DFT (PBEsol) predicts that a Ge-for-Al substitution (GeAl) in MgInAlO₄ (space group #74) (1 in 4) has a lattice constant a of 5.978 Å, a b of 6.173 Å, a lattice constant c of 8.663 Å, a mean dopant–neighbour distance over the 6 closest atoms of 2.044 Å and a volume change per atom of 2.452 %.